Simulation summary

## a-InGaZnO$_{4}$ containing one V_O, averaged over O sites with 2 In + 2 Ga neighbours
DFT-r2SCAN results
remark: a learned potential made the glass; not checked against measurements
ΔE relative to the O-site average, q = +2: -0.09 eV